substrate-free HfO<sub>2</sub> film with a thickness of 4 cation layers, cut parallel to the (101) plane of the polar Pca21 crystal, c as the polar axis, uptake of 3 H<sub>2</sub>O per surface plus transfer of 1 H⁺ from the positive to the negative surface, cell area 36 Å²; HSE06 on r²SCAN+rVV10 geometries (remark: not checked against measurements; sensitive to the arrangement of H; the k-mesh can miss a band edge); electron affinity E<sub>vac</sub> − E<sub>C</sub> (bulk E<sub>C</sub>, surface with positive bound polarization charge) 1.53 eV; electron affinity from the bulk CBM at the negative polar surface 0.28 eV
a free-standing (111) film of 3 cation layers cut from polar orthorhombic (Pca21) ZrO2, polar axis c, with 1 × (OH⁻ added on the positive face and H⁺ added on the negative face) per 46 Å² cell; one-shot HSE06 on r²SCAN+rVV10 orbitals and geometries (remark: not checked against measurements; sensitive to the arrangement of H; the k-mesh can miss a band edge); electron affinity E<sub>vac</sub> − E<sub>C</sub> (bulk E<sub>C</sub>, surface with positive bound polarization charge) 2.05 eV; electron affinity from the bulk CBM at the negative polar surface 1.71 eV
slab model of the tetragonal Hf<sub>0.5</sub>Zr<sub>0.5</sub>O<sub>2</sub> (110) surface (P42/nmc, free-standing, 6 cation layers), cations ordered in alternating Hf and Zr planes, 1 NH<sub>3</sub> added to each face of the 26 Å² surface cell, Miller indices for a 3.6 × 3.6 × 5.2 Å cell; r²SCAN+rVV10 (remark: not checked against measurements; it may have no barrier to the lower form; sensitive to the arrangement of H; only metastable; the k-mesh can miss a band edge); E<sub>vac</sub> − E<sub>CBM</sub>(bulk) averaged over both faces 1.90 eV
freestanding (110)-oriented rutile TiO<sub>2</sub> (P42/mnm) film 4 cation layers thick, 2×1 cell, with 2 × (O replaced by 2 F) on each face per 38 Å² cell; one-shot HSE06 on r²SCAN+rVV10 orbitals and geometries (remark: not checked against measurements; one-shot gaps come out too wide in this compound; the k-mesh can miss a band edge); E<sub>vac</sub> − E<sub>CBM</sub>(bulk) averaged over both faces 5.71 eV